{"compound": "ordered Si0.125Ge0.875", "space_group": "R3, rhombohedral", "method": "PET-OMAD-S (machine-learned potential)", "enthalpy of mixing ΔH_mix with respect to pure Ia-3 silicon and Ia-3 germanium [meV atom⁻¹]": 6.791}